First-principles data

We ran transition-state theory on optB88-vdW//r2SCAN+rVV10 (no better than guessing on published processes) on the initial uptake of MoF6 after the inhibitor acetic acid (100 Pa; a full layer wherever it stays) on adsorbate-free W(110) against non-crystalline Si3N4 with 4.3 NH2 and 4.3 NH per square nanometre (at 10 Pa precursor) (remark: r2SCAN+rVV10 missed its lab check on sticking probabilities; first steps on ideal surfaces, not a film's selectivity; one patch of a glass that a learned potential made; the limits are for a further step that takes 1 s or no time; the slab has a lower form; this approach missed its lab check on selectivity; uptake on W(110) may be too low) and found that its lower limit of the common logarithm of the W(110)-to-Si3N4 uptake-rate ratio at 250 °C is -17.9, its lower limit of the common logarithm of the W(110)-to-Si3N4 uptake-rate ratio at 400 °C is -13.7, its upper bound for the uptake rate on W(110) relative to that on Si3N4, as log10, at 250 °C is 8.2 and its upper bound for the uptake rate on W(110) relative to that on Si3N4, as log10, at 400 °C is 8.5.